Q: What does r2SCAN+rVV10 give for Cs6 I2 Pt1 Se1 (P4mm, #99) (remark: the crystal is unstable)?
A: The decomposition energy for loss of solid I is 3.21 eV per I atom.

Q: What does DFT-PBE give for Gd1 H1 O2 (R-3m, #166)?
A: The largest site-resolved magnetic moment is 6.80 Bohr magnetons, the μ_0M_s is 0.00 T and the ferromagnetic stabilization energy relative to the lowest competing magnetic order is -7 meV per magnetic atom.